Computed values

r2SCAN meta-GGA run on CCr₂O₄Ti₂Zr (Imm2) (remark: doubtful) finished: net magnetic moment = 0.6 μB per atom
r2SCAN+D3(BJ) run on Al₂Mg₂Se₅ (P3̄m1) finished: computed smallest direct gap = 1.896 eV
DFT-LDA run on Fe2ZnSi (P4/mmm), +4.5% uniaxial strain along [001], other dimensions held finished: density of states within about 0.2 eV of the Fermi level = 0.993 states/eV per atom, mean Fermi velocity = 2.639 10⁵ m/s, spin polarisation near the Fermi level = -60.14 %, largest spin moment on one atom = 0.713 μB, magnetocrystalline anisotropy (positive for an easy axis) = 0.041 meV/atom, magnetocrystalline anisotropy per volume (positive for an easy axis) = 0.568 MJ/m³
WC run on CaNiO₂ (P4/mmm) finished: net magnetic moment = 0.0 μB per atom
r2SCAN meta-GGA run on Zr3Ga (Pm-3m) finished: volume = 20 Å³ per atom
r2SCAN meta-GGA run on NbO₅Ta (Pm), under 5 GPa finished: longest distance from Nb to its first shell of neighbours = 2.232 Å, change in volume = -2.220 %
DFT (PBEsol) run on CdHg₃S₃Se₃Zn₂ (Cm) finished: volume = 25 Å³ per atom
EAM (force field) run on CoCu₃Pt₂ (Pmmm) finished: bulk modulus = 164 GPa